{"formula": "Ni3AsSe", "sg": "Pmc21", "xc": "r2SCAN", "CIE 1976 lightness": 80, "colour parameter a*": -1, "CIE 1976 b* coordinate": 8, "CIE 1976 a,b chroma": 8}
{"formula": "Mg5Au4Bi", "sg": "P4/mmm", "xc": "r2SCAN", "CIE 1976 lightness": 94, "colour parameter a*": -1, "CIE 1976 b* coordinate": 3, "CIE 1976 a,b chroma": 3}
{"formula": "AuCuGa2Te4", "sg": "I-42m, No. 121", "xc": "r²SCAN+rVV10", "CIE 1976 lightness": 63, "colour parameter a*": 1, "CIE 1976 b* coordinate": -4, "CIE 1976 a,b chroma": 4}
{"formula": "La2Ni4P3", "sg": "I-4m2", "xc": "r2SCAN", "CIE 1976 lightness": 74, "colour parameter a*": 0.00, "CIE 1976 b* coordinate": 5, "CIE 1976 a,b chroma": 5}
{"formula": "C2CaRhRu", "sg": "I-4m2, No. 119", "xc": "r2SCAN", "CIE 1976 lightness": 69, "colour parameter a*": 1, "CIE 1976 b* coordinate": 4, "CIE 1976 a,b chroma": 4}
{"formula": "BaCu2Mg", "sg": "P6_3/mmc, No. 194", "xc": "r2SCAN", "CIE 1976 lightness": 83, "colour parameter a*": -3, "CIE 1976 b* coordinate": 15, "CIE 1976 a,b chroma": 16}
{"formula": "EuP2Rh2", "sg": "I4/mmm, No. 139", "xc": "r2SCAN", "CIE 1976 lightness": 75, "colour parameter a*": 2, "CIE 1976 b* coordinate": 3, "CIE 1976 a,b chroma": 3}
{"formula": "La8S3Se4Si", "sg": "R-3m, No. 166", "xc": "r²SCAN+rVV10", "CIE 1976 lightness": 53, "colour parameter a*": 2, "CIE 1976 b* coordinate": 2, "CIE 1976 a,b chroma": 2}
{"formula": "AuBi4Mg10", "sg": "I4/m, No. 87", "xc": "r²SCAN+rVV10", "CIE 1976 lightness": 76, "colour parameter a*": -4, "CIE 1976 b* coordinate": 7, "CIE 1976 a,b chroma": 8}
{"formula": "Pd2Sr3Zn3", "sg": "Cmcm, No. 63", "xc": "r2SCAN", "CIE 1976 lightness": 83, "colour parameter a*": -4, "CIE 1976 b* coordinate": 4, "CIE 1976 a,b chroma": 6}
{"formula": "IrMgRhV", "sg": "P4mm, No. 99", "xc": "r2SCAN", "CIE 1976 lightness": 80, "colour parameter a*": -3, "CIE 1976 b* coordinate": 2, "CIE 1976 a,b chroma": 4}
{"formula": "CoGa3Sc3Si2", "sg": "P-62m, No. 189", "xc": "r2SCAN", "CIE 1976 lightness": 76, "colour parameter a*": 3, "CIE 1976 b* coordinate": -3, "CIE 1976 a,b chroma": 4}
{"formula": "tiemannite (HgSe)", "xc": "r²SCAN+rVV10", "CIE 1976 lightness": 65, "colour parameter a*": -5, "CIE 1976 b* coordinate": 3, "CIE 1976 a,b chroma": 6}
{"formula": "YZn", "sg": "Cmcm, No. 63", "xc": "r2SCAN", "CIE 1976 lightness": 80, "colour parameter a*": -4, "CIE 1976 b* coordinate": 19, "CIE 1976 a,b chroma": 19}
{"formula": "DyAgSn", "sg": "P63mc", "xc": "r2SCAN", "CIE 1976 lightness": 79, "colour parameter a*": 0.00, "CIE 1976 b* coordinate": 8, "CIE 1976 a,b chroma": 8}
{"formula": "Au2Mg5Sr", "sg": "Immm, No. 71", "xc": "r2SCAN", "CIE 1976 lightness": 89, "colour parameter a*": 0.00, "CIE 1976 b* coordinate": 3, "CIE 1976 a,b chroma": 3}
{"formula": "MoPd6Sn", "sg": "P4/mmm, No. 123", "xc": "r2SCAN", "CIE 1976 lightness": 85, "colour parameter a*": -2, "CIE 1976 b* coordinate": 4, "CIE 1976 a,b chroma": 4}
{"formula": "GaPdRhZr", "sg": "F-43m, No. 216", "xc": "r2SCAN", "CIE 1976 lightness": 69, "colour parameter a*": -1, "CIE 1976 b* coordinate": -4, "CIE 1976 a,b chroma": 4}
{"formula": "ErNiP", "sg": "P6_3/mmc, No. 194", "xc": "r2SCAN", "CIE 1976 lightness": 72, "colour parameter a*": 7, "CIE 1976 b* coordinate": 16, "CIE 1976 a,b chroma": 18}
{"formula": "Al7Pd2Zr3", "sg": "R-3m, No. 166", "xc": "r2SCAN", "CIE 1976 lightness": 77, "colour parameter a*": 1, "CIE 1976 b* coordinate": 1, "CIE 1976 a,b chroma": 1}
{"formula": "Ca2NSnY", "sg": "P4/mmm, No. 123", "xc": "r2SCAN", "CIE 1976 lightness": 67, "colour parameter a*": 0.00, "CIE 1976 b* coordinate": -1, "CIE 1976 a,b chroma": 1}
{"formula": "Br6IIr", "sg": "C2/m, No. 12", "xc": "r²SCAN+rVV10", "CIE 1976 lightness": 49, "colour parameter a*": 5, "CIE 1976 b* coordinate": -1, "CIE 1976 a,b chroma": 5}
{"formula": "BaCu6P4", "sg": "I4/mmm, No. 139", "xc": "r2SCAN", "CIE 1976 lightness": 64, "colour parameter a*": 41, "CIE 1976 b* coordinate": 29, "CIE 1976 a,b chroma": 50}
{"formula": "CuLa2Pd4Zn3", "sg": "P-4m2, No. 115", "xc": "r2SCAN", "CIE 1976 lightness": 78, "colour parameter a*": 0.00, "CIE 1976 b* coordinate": 4, "CIE 1976 a,b chroma": 4}
{"formula": "GeIr2Mg2", "sg": "Immm, No. 71", "xc": "r2SCAN", "CIE 1976 lightness": 75, "colour parameter a*": 0.00, "CIE 1976 b* coordinate": 8, "CIE 1976 a,b chroma": 8}
{"formula": "SrAgSi", "sg": "P-6m2", "xc": "r2SCAN", "CIE 1976 lightness": 83, "colour parameter a*": -5, "CIE 1976 b* coordinate": 6, "CIE 1976 a,b chroma": 8}
{"formula": "Hf2InZn2", "sg": "Cmmm, No. 65", "xc": "r2SCAN", "CIE 1976 lightness": 77, "colour parameter a*": 1, "CIE 1976 b* coordinate": 0.00, "CIE 1976 a,b chroma": 1}
{"formula": "AsBi2PY4", "sg": "P2/m, No. 10", "xc": "r²SCAN+rVV10", "CIE 1976 lightness": 65, "colour parameter a*": 2, "CIE 1976 b* coordinate": -5, "CIE 1976 a,b chroma": 5}
{"formula": "HfTi5Zn4", "sg": "P4/mmm, No. 123", "xc": "r2SCAN", "CIE 1976 lightness": 79, "colour parameter a*": 2, "CIE 1976 b* coordinate": 0.00, "CIE 1976 a,b chroma": 2}
{"formula": "Cu3La3Ni", "sg": "Imm2, No. 44", "xc": "r2SCAN", "CIE 1976 lightness": 81, "colour parameter a*": 1, "CIE 1976 b* coordinate": 6, "CIE 1976 a,b chroma": 6}
{"formula": "Au5Ta", "sg": "C2/m, No. 12", "xc": "r2SCAN", "CIE 1976 lightness": 79, "colour parameter a*": 1, "CIE 1976 b* coordinate": 7, "CIE 1976 a,b chroma": 8}
{"formula": "Ag4Al5", "sg": "P-1, No. 2", "xc": "r2SCAN", "CIE 1976 lightness": 91, "colour parameter a*": 1, "CIE 1976 b* coordinate": 3, "CIE 1976 a,b chroma": 3}